Simulation summary

- YBiFeMoO7(22-1) slab in No. 9: r2SCAN+rVV10 surface energy 1.00 J/m2
- Ti2VGa(221) slab in No. 63: DFT-r2SCAN surface energy 1.97 J/m2
- YPON2 in Pnma, (101) surface: DFT-r2SCAN (remark: perhaps lowered by a distortion) surface energy 0.38 J/m2
- Cs2FeVS4(102) slab in No. 22: r2SCAN+rVV10 (remark: perhaps lowered by a distortion) surface energy 0.16 J/m2